Crystal	Symmetry	System	Method	Remark	Result
Ta((CH3)3CN)(N(CH3)2)2 adsorbed on N-terminated ε-TaN(10-11)	-	-	RPBE//rev-vdW-DF2	the same calculation in rev-vdW-DF2 missed its lab check	formation energy (against Ta(s), CH4(g), NH3(g) and H2(g)) 5.90 eV
CH₃OH* → CH₂OH* + H* on EtCp-precovered Ru(0001) (1.9 EtCp/nm²)	-	1.59 nm² cell	harmonic transition-state theory on r2SCAN+rVV10//rev-vdW-DF2	the same calculation in rev-vdW-DF2 missed its lab check on clean surfaces' barriers	log10 of the forward rate constant in s⁻¹ (200 °C) 5.7; log10 of the forward rate constant in s⁻¹ (300 °C) 6.6; log10 of the forward rate constant in s⁻¹ (400 °C) 7.3; log10 of the backward rate constant in s⁻¹ (300 °C, per site at unit coverages) 3.2
WO₂I on W(110)	-	-	optB88-vdW//rev-vdW-DF2	the same calculation in rev-vdW-DF2 missed its lab check on binding energies; some starts fell apart, so it may be short-lived	harmonic free energy of adsorption at 10 Pa (200 °C) -3.87 eV; harmonic free energy of adsorption at 10 Pa (300 °C) -3.56 eV; harmonic free energy of adsorption at 10 Pa (400 °C) -3.27 eV
a-InGaZnO₄ obtained at a quenching rate of 3 K ps⁻¹	-	In atom (bonded to 6 O at 2.13 to 2.42 Å), defect-free, quenched sample 7	r2SCAN	such values missed their lab check, which had only other elements; a learned potential made the glass	quadrupole coupling C_Q of ¹¹⁵In 190 MHz; field-gradient asymmetry η 0.78
SiON wet-etch step in which HF and H₃O⁺ jointly cleave the Si-O bond of the model cluster Si(OSiH₃)₂(NH₂)-OSiH₃ in water	-	3 further explicit waters, etchant at 1 mol/L, its parts already together, associative path	PBE0-D3(BJ)/SMD//B3LYP-D4	this method missed its lab check	Gibbs energy of the reactant complex relative to the separated reactants (25 °C) -8.2 kJ/mol; Gibbs energy of the first transition state relative to the separated reactants (Si-F forms and 2 H transfers, 25 °C) 7.9 kJ/mol; Gibbs energy of the first intermediate relative to the separated reactants (adduct, 25 °C) -36.1 kJ/mol; Gibbs energy of the second transition state relative to the separated reactants (Si-O forms, 25 °C) 6.9 kJ/mol; Gibbs energy of the second intermediate relative to the separated reactants (adduct, 25 °C) -4.7 kJ/mol; Gibbs energy of the third intermediate relative to the separated reactants (adduct, 25 °C) -11.0 kJ/mol
dissociation step *CCH₂CH₂CCCHCHC → *CCH₂CH₂C + *CCHCHC on the (111) facet of Ir	-	-	optB88-vdW//rev-vdW-DF2	not checked against measurements	reaction energy (each species adsorbed separately) -0.17 eV
gas-phase dissociative electron attachment e⁻ + SnH2Et2 → SnH2Et + C2H5⁻	-	-	B2GP-PLYP-D3(BJ)//ωB97X-D3(BJ)	not checked against measurements	thermochemical threshold energy at 0 K 3.05 eV
gaseous CH3CH2S	-	-	ωB97M-V//ωB97X-D3(BJ)	not checked against measurements	adiabatic ionization energy (the cation is rearranged) 7.13 eV
Pt₂Si	I4/mmm	point defect Siᵢ	PBEsol	the same calculation in r2SCAN missed its lab check on diffusion in compounds	migration barrier (in the basal plane) 1.27 eV; activation energy of diffusion, formation plus migration (in the basal plane, stoichiometric crystal at 300 °C) 4.00 eV
Nb₄N₃	I4/mmm	vacancy-mediated migration of ruthenium, on Nb's site, paired with a vacancy of Nb, rich limits set by the pure elements or spontaneous vacancies, ignoring other compounds	PBEsol on r2SCAN geometries	the same calculation in r2SCAN missed its lab check; diffusion in real samples may be far faster	activation energy of diffusion with equilibrium vacancies (Nb-rich) 5.30 eV; activation energy of diffusion with equilibrium vacancies (N-rich) 3.26 eV
(101) surface of α-cristobalite SiO₂ with 4.9 Q³ silanols/nm²	-	band of the O-H stretch of weakly hydrogen-bonded OH bonded to Si (2 modes per cell) at the reacting site after the step O-H* + Si(nPr)Cl3 → O-SiCl3* + C3H8, 1.6 nm² cell	rev-vdW-DF2	the product may have lower forms	mean length of the stretching bonds 0.975 Å
gaseous GaCl2Br	-	name: bromodichlorogallium	r2SCAN-D4//ωB97X-D3(BJ)	this method's mean absolute error is over its lab check's limit	vertical ionization energy 10.77 eV
absorbed moisture (a single H2O, molecular or as two -OH groups) in amorphous indium-gallium-zinc oxide with a metal atom ratio of 4:2:3	-	at a site beside a void where it rests at charge 0 as two hydroxyls, with O bonded to In at 2.21 Å, In at 2.24 Å, Zn at 2.44 Å, and O bonded to In at 2.17 Å, In at 2.21 Å	DD-PBE0	a learned potential made the glass; not checked against measurements, and a related check on crystals missed; one site in one model	energy as two hydroxyls less that as the whole molecule -0.37 eV
monoclinic HfO₂	P2₁/c	point defect Br_O, in its lowest form at each charge	DD-r2SCAN	not checked against measurements	relaxation volume (charge 0) 8.5 Å³
a stack of α-In2Se3 (fourfold side up), α-In2Se3 (fourfold side down) and α-In2Se3 (fourfold side down) (bottom to top) in AcBbA BcCaB CaAbC stacking	-	sites lettered from the bottom, anions in capitals	optB86b-vdW	not checked against measurements	lattice constant (fixed at the lone layer's) 4.047 Å
gaseous TaO(NH2)2⁺	-	cation of: diamidooxotantalum	ωB97M-V//ωB97X-D3(BJ)	-	ground-state spin multiplicity 1